Simulation summary

[r2SCAN+D3(BJ)] W₄Se₅S₃ (space group Cm, #8), -0.75% uniaxial strain along [010]: average volume per atom = 19.5 Å³/atom
[r²SCAN] wolframite-type scandium orthotantalate (space group P2/c, #13), -2.4% uniaxial strain along [010]: average volume per atom = 11.6 Å³/atom
[r²SCAN] Sc4AuNi2Zn (space group R-3m): average volume per atom = 17.3 Å³/atom
[GGA-PBEsol] Pb3SnHg2Te6 (space group Cmmm): average volume per atom = 30.8 Å³/atom